## Σ17(223) grain boundary in Cu with C in hole 1 and C in hole 2, in a 2-fold cell
PET-MAD (a learned potential) results
segregation energy per defect: -0.815 eV
grain-boundary energy γ_GB: 0.217 J/m²
excess volume: 0.304 Å

## O2 on a Ru(0001)-supported Pd monolayer with no preadsorbed species
PET-MAD (a learned potential) results
E_act (O2 diss.): 0.00 eV
O2 adsorption energy (dissociative): -3.29 eV

## Ge hopping along Si¹⁺-Ge(for Si²⁺)-O at a Si(110)/SiO2 interface, model D (entry 71: Si-Si 2.49 Å, Si-O-Si 163°)
PET-MAD (a learned potential) results
formation energy E_f relative to the atom in bulk crystalline Si: 3.06 eV
hop reaction energy (E_FS − E_IS): -1.17 eV

## O/Nb(110)
HSE06 (VASP) results
O chemisorption energy at 1/4 ML: -5.09 eV
Δφ(θ = 1/4 ML): -0.22 eV

## oxygen on the (111) face of actinium subjected to -4.8% strain
PET-MAD (a learned potential) results
O chemisorption energy at 1/4 ML: -6.27 eV
differential O chemisorption energy (1/4 → 1/2 ML): -6.23 eV
differential O chemisorption energy (1/2 → 1 ML): -6.21 eV
perpendicular O–substrate stretch at θ = 1/4 ML: 308 cm^-1

## a (11-21) grain boundary in Ru
LDA (SIESTA, unrelaxed, minimal basis) results
specific grain boundary resistance: 0.3016 fΩ m²

## a-Ti0.50(Si,Ge)0.50/Si0.5Ge0.5 interface with Se replacing Ge at site 1 of the amorphous film (4 Ti and 2 Ge neighbours, sample 24)
PET-MAD (a learned potential, unrelaxed) results
E_seg (bulk → site): -2.52 eV

## oxygen on a monolayer of Pb on Ac(111)
PET-MAD (a learned potential) results
O chemisorption energy at 1/4 ML: -7.35 eV
differential O chemisorption energy (1/4 → 1/2 ML): -6.66 eV
differential O chemisorption energy (1/2 → 1 ML): 1.84 eV
perpendicular O–substrate stretch at θ = 1/4 ML: 301 cm^-1

## Ga for Si in plane 3 (site 1, with 3 Ge and 1 Si as neighbours) at a contact of amorphous Ti0.50(Si,Ge)0.50 on Si0.5Ge0.5, sample 17
r²SCAN (VASP, relaxed, force limit: 0.01) results
E_seg (bulk → site): -0.279 eV
change in electron barrier height (ΔΦ_B,n): 0.557 eV
V_doped − V_undoped: -1.54 Å3

## As-doped a-Ti0.50(Si,Ge)0.50/Si0.5Ge0.5 contact sample 4 (dopant on Si site 1, plane 5, coordination: 1 Ge + 3 Si)
a tunnelling model on r²SCAN (VASP, relaxed) results
log₁₀[ρ_c/(Ω cm²)]: -9.49

## N hopping along Ge(for Si⁰)-Ge(for Si¹⁺)-PH(for O) at a Si(111)/SiO2 interface, model A (entry 19: Si-Si 2.30 Å, Si-O-Si 135°)
r²SCAN (VASP, relaxed, mesh: 3) results
formation energy E_f relative to the atom in bulk crystalline Si: -0.27 eV
migration barrier height ΔE_m: 1.86 eV

## phosphorus replacing silicon at site 1 (surrounded by 2 Pt and 2 Si) in atomic plane 1 of sample 3 of an amorphous Pt0.50Si0.50 contact on silicon
a tunnelling model on r²SCAN (VASP, unrelaxed, k points: 4, spin orbit: False) results
log₁₀[ρ_c/(Ω cm²)]: -8.90